DFT results

When an ilmenite-type LN(0001) slab [R3̄, rhombohedral] (18.9 Å thick layer) is calculated with GGA-PBEsol, the ionization energy is 6.75 eV. When a film, in (112̄0) orientation, of Al₄C₂Si (film thickness ~7 Å, plane indexed on the ordered lattice) is calculated with r²SCAN, the ionization energy is 4.22 eV. When a sheet of GeBiSbTe4 [R3m] (2 layers) is calculated with r²SCAN (remark: doubtful), the ionization energy is 4.12 eV. We ran PBE+D3(BJ) on a sheet of InGaSe2 [R3m] (1 layer) (remark: doubtful) and found that its ionization energy is 6.05 eV.